Calculated properties

GdZn3 [Pm-3m] by DFT-r2SCAN => largest atomic moment 7.39 μB, magnetisation 0.00 T, size of the spin polarisation at Fermi level 0.0 %, lead of parallel spins over the best other order -98 meV per magnetic atom
Sb2AsSe2 [C2/m] by r2SCAN+rVV10 => magnetic moment 0.00 μB/atom